Simulation summary

With r²SCAN, we obtain for a (0 0 1)-oriented monoclinic Y3Ge2Si2 surface [C2/m] (t_film = 6.7 Å) a mean distance to the closest neighbouring atom of 2.628 angstrom, a slab thickness d between the centres of the outermost atoms of 4.785 angstrom and a shortest interatomic distance of 2.395 angstrom.